Formula; Symmetry; System; Theory; Result
Na2YAgI6; R3; neutral O interstitial, 30-atom cell, from the pure elements; SevenNet-l3i5 (machine-learned potential); formation energy -0.71 eV
Ta5Mo; P-3m1; -; EAM (force field); bulk modulus 203 GPa
Mg2GeSi2O8(001) slab; C2/m; slab thickness = 22.9 Å; DFT-PBEsol; ionization energy 6.67 eV
MgCu2SiS4; Pmn21; Ta substituting for Mg, 1 in 4; r²SCAN+D3(BJ); "net spin moment of the cell 1 μB; largest spin moment on one atom 0.539 μB"